At the PBEsol ΔSCF on r2SCAN+rVV10 geometries level, a C atom (in a molecule with no bond to the surface; bonded to H, C and N; one of 2 alike) of intact adsorbed imidazole on low-cristobalite SiO$_2$ (101) facet terminated by single silanols at 4.9/nm² (at a coverage of 0.61/nm²) (remark: not checked against measurements) shows a core-level C 1s binding-energy shift (relative to C bonded to H, C and N in gaseous imidazole, a mean over 2 such atoms) of -0.32 eV.